First-principles data

O at the asymmetric 35.4° grain boundary (1 -4 1)/(-11 -4 5) (Σ27) in bcc Mo, lowest arrangement found, 6.33 solute atoms per nm²
functional: RPBE
remark: not checked against measurements; the solute changed the boundary's structure
segregation energy per solute, mean, from its most favourable site in bulk Mo (negative if bound): -2.77 eV